Simulation summary

Crystal	Space group	Case	Method	Remark	Result
amorphous Ga-Zn oxide (Ga:Zn = 1:1)	-	Zn atom (neighbours O at 1.88, 1.89 and 1.90 Å; nearest metal Zn at 2.80 Å; 2.51 Å from the defect) at an O vacancy (charge +2; the missing O was bonded to 2 Ga and 1 Zn; nearest metals Zn at 2.5 Å, Ga at 2.9 Å, Ga at 2.9 Å, Zn at 2.9 Å and Ga at 3.1 Å)	r2SCAN	not checked against measurements; a learned potential made the glass; includes a lasting rearrangement of the glass; without the cell's charged background, about 0.2 eV higher per unit of positive charge; with the core hole its sign may differ	initial-state Zn 1s binding-energy shift (relative to its element's mean in the defect-free film) 1.12 eV; initial-state Zn 1s binding-energy shift (relative to the same atom without the defect) 0.94 eV
beta-Ga₂O₃	-	Li atom occupying a Ga lattice site adjacent to a Si atom occupying a Ga lattice site, charge 0, spin 1/2, on the Ga site with 4 O at a mean 1.84 Å and the Ga site with 4 O at a mean 1.84 Å, about C1 symmetry, nucleus: Ga with 6 O at 1.93 to 2.08 Å, 2.01 Å from the atom with the most spin	r²SCAN on HSE06 geometries	the isotropic part lacks core polarization; in a test radical the isotropic part was over 25% off the all-electron value	isotropic ⁶⁹Ga hyperfine coupling a -58.6 MHz; axial ⁶⁹Ga hyperfine coupling b (A∥ = a + 2b) -0.69 MHz
F on O's site in amorphous In-Ga oxide (In:Ga = 1:2)	-	mean over sites	HISS + transition-state theory with r²SCAN prefactors	a learned potential made the glass; not checked against measurements; a lower hop is often missed; one hop doesn't show how mobile it is	log10 of the lowest-barrier hop's rate per second (charge +1, F moves to another place, at 100 °C) -11.1; log10 of the lowest-barrier hop's rate per second (charge +1, F moves to another place, at 250 °C) -4.1; log10 of the lowest-barrier hop's rate per second (charge +1, F moves to another place, at 400 °C) -0.2
hydroxylated (0001) surface of α-Al₂O₃ with a bridging OH coverage of 15.3 per nm²	-	ordered monolayer of the aminosilane C10H12F5NSi (O-H* + R-SiMe2(NMe2) → O-SiMe2R* + HNMe2, R = pentafluorophenyl), grafting density 2.56 molecules/nm², 2 per simulation cell	rev-vdW-DF2	this kind of calculation missed its lab check; such tilts were far too large	mean tilt of the tails from the surface normal 34 degrees
Ni-Sn compound Ni₃Sn₄	C2/m, No. 12	-	LAK	not checked against measurements	product ρλ of resistivity and mean free path (constant mean free path, xx, along a) 21.7 ×10⁻¹⁶ Ω m²; product ρλ of resistivity and mean free path (constant mean free path, yy, along b) 10.5 ×10⁻¹⁶ Ω m²; product ρλ of resistivity and mean free path (constant mean free path, zz) 17.0 ×10⁻¹⁶ Ω m²; product ρλ of resistivity and mean free path (constant mean free path, xz) 4.75 ×10⁻¹⁶ Ω m²; product ρλ of resistivity and mean free path (constant mean free path, averaged over directions) 14.5 ×10⁻¹⁶ Ω m²
amorphous In-Ga-O with In:Ga = 2:1	-	In atom (bonded to 5 O; 3.86 Å from the defect) at an O vacancy (charge 0; the missing O was bonded to 2 In and 1 Ga; nearest metals In at 1.9 Å, In at 2.1 Å, Ga at 2.2 Å, In at 3.6 Å and In at 3.6 Å)	LAK on r²SCAN geometries	such values missed their lab check, which had only other elements; a learned potential made the glass; it may ionize in a larger cell	quadrupole coupling C_Q of ¹¹⁵In -181 MHz
α-quartz SiO₂	-	C atom occupying an O lattice site adjacent to a K interstitial, defect charge of -1	r2SCAN	such values missed their lab check	initial-state O 1s binding-energy shift from the perfect crystal (one atom 1.5 Å from the defect's centre) -0.92 eV; initial-state O 1s binding-energy shift from the perfect crystal (one atom 1.9 Å from the defect's centre, the lower in value of 2 sorts there) -1.02 eV; initial-state O 1s binding-energy shift from the perfect crystal (one atom 1.9 Å from the defect's centre, the higher in value of 2 sorts there) -0.87 eV; initial-state O 1s binding-energy shift from the perfect crystal (one atom 2.5 Å from the defect's centre) -2.38 eV; initial-state O 1s binding-energy shift from the perfect crystal (one atom 3.6 Å from the defect's centre) -0.58 eV; initial-state O 1s binding-energy shift from the perfect crystal (one atom 3.7 Å from the defect's centre) -1.70 eV
reaction Al(N(CH3)2)3* → Al(N(CH3)2)2* + N(CH3)2* on Al/Ni-terminated NiAl(110) precovered with 3.0 (Cp) per nm²	-	surface cell area 1.64 nm²	harmonic transition-state theory on optB88-vdW//rev-vdW-DF2	the same calculation in rev-vdW-DF2 missed its lab check on clean surfaces' barriers; the layer rearranges into a higher form than its reference, and a lower one may exist; may be too fast, as any rise to the separated fragments isn't counted	log10 of the forward rate constant in s⁻¹ (200 °C) 2.2; log10 of the forward rate constant in s⁻¹ (300 °C) 3.5; log10 of the forward rate constant in s⁻¹ (400 °C) 4.4; log10 of the reaction probability per collision from the gas (300 °C, if the layer doesn't block it) -4.9
amorphous In-Ga-Zn oxide (In:Ga:Zn = 2:1:1)	-	99 O atoms, defect-free, quenched sample 8	HSE06 on r²SCAN geometries	such values missed their lab check; a learned potential made the glass	mean size of the quadrupole coupling C_Q of ¹⁷O (over all) 3.32 MHz; mean size of the quadrupole coupling C_Q of ¹⁷O (over the 31 bonded to 3 metals) 4.81 MHz; mean size of the quadrupole coupling C_Q of ¹⁷O (over the 66 bonded to 4 metals) 2.62 MHz
IrO₂ (iridium oxide)	P4₂/mnm, No. 136	vacancy-assisted Zn migration, substitutional on the Ir site, paired with V_Ir	RPBE on r²SCAN geometries	not checked against measurements; a structure wasn't relaxed in its final electronic state; activation energies built on it missed their lab check	migration barrier (along [1-10]) 3.69 eV; upper bound on the migration barrier (within the (110) plane) 4.26 eV; upper bound on the migration barrier (in all three dimensions) 4.43 eV; top of the highest hop in which the guest moves (above the lowest guest-vacancy pair) 1.89 eV
Hf₂Si₂O₅N₂ with an amorphous structure	-	reaction Hf-O + HBr → Hf-Br + H-O of one molecule with one Hf-O bond, at one 2.05 Å bond picked for a low transition state, with the attacked Hf bonded to 4 O and 1 N, and the leaving O to 1 Si and 1 Hf at an angle of 139° to the bond, in the product	r²SCAN+rVV10	a learned potential made the glass; other bonds change too; the molecule splits at another bond first; the attacked bond doesn't fully break	distance from the attacked Hf to the leaving O 2.32 Å; distance from the attacked Hf to the molecule's Br 3.20 Å; distance from the molecule's Br to the transferred H 3.26 Å; distance from the leaving O to the transferred H 0.98 Å
monoclinic HfO₂	-	F atom occupying an O lattice site adjacent to a Nb atom occupying a Hf lattice site, energetically preferred configuration in each charge state	DD-r²SCAN	the supercell may bias an open shell's anisotropy; not checked against measurements	slope of the formation energy with tensile biaxial strain in the (001) plane (charge 0) -14 meV/%; slope of the formation energy with tensile strain under uniaxial stress along [100] (charge 0) -30 meV/%
F adsorbed on clean Au(111), coverage 4.6 nm⁻²	-	removal of one surface atom as Au(g), 0.87 nm² surface cell	RPBE//r²SCAN+rVV10	not checked against measurements; an upper bound	removal energy (at the easiest site found, with any ligands taken from the surface) 2.44 eV
6-cation-layer CeO₂(100) slab (fluorite, Fm-3m) in vacuum	-	NH-for-O exchange at a coverage of 1 per 29 Å² on each surface	HSE06 on r²SCAN+rVV10 geometries	not checked against measurements; sensitive to the arrangement of H; the k-mesh can miss a band edge	electron affinity (from the bulk band edge, mean of both faces) 4.13 eV
B diffusion along the Σ11 (113)[1-10] symmetric tilt grain boundary in bcc W	-	-	PBEsol	the same calculation in r2SCAN missed its lab check	migration barrier of the interstitial B (along [1-10]) 2.33 eV; migration barrier of the interstitial B (along [33-2]) 5.56 eV
the transition state of the gas-phase protolysis PtF6 + HI → PtF5I + HF	-	triplet path, step 2 of 2	ωB97X-D3(BJ)	-	H-F distance (bond that the reaction forms) 0.96 Å; H-F Mayer bond order (bond that the reaction forms) 0.87
Ir-Al compound IrAl	Pm-3m, No. 221	vacancy-assisted Hf migration, substitutional on the Al site, paired with V_Al	r2SCAN	-	Bader charge of Hf (at the transition state) 1.81 e; magnetic moment of Hf (at the transition state) 0 μB; relaxation volume (at the transition state) 8.6 Å³; shortest Hf-Ir distance (at the transition state) 2.46 Å
near-interfacial oxygen vacancy in the Si₂N₂O/Si(001) system	-	z = 1.9 Å into a-Si₂N₂O (z = 0 at interface 1), bonding neighbors: 2 Si	HSE06	one site in one model	net spin moment (charge state 0) 0.00 μB; shortest distance across the vacancy, Si-Si (charge state 0) 2.36 Å
a Ga dangling bond (backed by three N) near the interface of SiO2 on the polar faces of Al0.25Ga0.75N	-	0.6 Å into the Al0.25Ga0.75N from interface 1, the metal face, (0001), of Al0.25Ga0.75N against SiO2, total charge 0, reaction: among the atoms of Ga-H + H′2, a step that breaks Ga-H and H-H and forms Ga-O and H-H	HISS + transition-state theory with a kT/h prefactor	one path at one site in one model; a more direct path may be much lower; the H2 is bound to the site; the products have a lower arrangement; not checked against measurements	log10 of the zero-point-corrected reverse rate per second (at 125 °C) 10.6; log10 of the zero-point-corrected reverse rate per second (at 400 °C) 11.8
bixbyite In2O3	Ia-3	Si on In's site next to Zn on In's site, charge 0, on the In site with 6 O at 2.13 to 2.23 Å, atom: Zn with 5 O at 2.02 to 2.19 Å, part of the defect	PBEsol ΔSCF on r²SCAN geometries	such values missed their lab check, which had only other elements	core-level Zn 2p binding-energy shift (relative to Zn on In's site at charge -1) 0.61 eV
Me-amd loss from adsorbed Al(Me-amd)(CH₃) on Co(0001), giving adsorbed Al(CH₃) and adsorbed Me-amd	-	Me-amd: N,N'-dimethylacetamidinate	optB88-vdW//rev-vdW-DF2	this method puts whole depositions too far uphill	reaction energy (each species adsorbed separately) 0.28 eV
InP (indium phosphide)	-	Cd atom occupying an In lattice site, energetically preferred configuration in each charge state	r2SCAN	-	relaxation volume (charge -1, Fermi level at the valence band top) -0.8 Å³; relaxation volume (charge -1, Fermi level at the conduction band bottom) -14.5 Å³; slope of the formation energy with tensile biaxial strain in the (001) plane (charge -1, Fermi level at the valence band top) 3 meV/%; slope of the formation energy with tensile strain under uniaxial stress along [110] (charge -1, Fermi level at the valence band top) 2 meV/%
the reaction Al(CH3)BrCl* → AlBrCl* + CH3* on Al-terminated D023-ZrAl3(110)	-	-	harmonic transition-state theory on optB88-vdW//rev-vdW-DF2	the same calculation in rev-vdW-DF2 missed its lab check on barriers	log10 of the forward rate constant in s⁻¹ (200 °C) 8.5; log10 of the forward rate constant in s⁻¹ (300 °C) 9.2; log10 of the forward rate constant in s⁻¹ (400 °C) 9.6; log10 of the backward rate constant in s⁻¹ (300 °C, per site at unit coverages) 11.4; log10 of the reaction probability per collision from the gas (300 °C) 0.0
Mo replacing Si near the interface of amorphous SiO₂ on a single MoS₂ layer	-	z = 6.9 Å into a-SiO₂ (z = 0 at interface 2), bonding neighbors: 4 O	HSE06+D3(BJ)	one site in one model; this method missed its lab check	transition level above valence band of monolayer MoS2 (+1/0) 0.53 eV; transition level below conduction band of monolayer MoS2 (+1/0) 1.59 eV; transition level above valence band of amorphous SiO2 (+1/0) 3.27 eV; transition level below conduction band of amorphous SiO2 (+1/0) 4.20 eV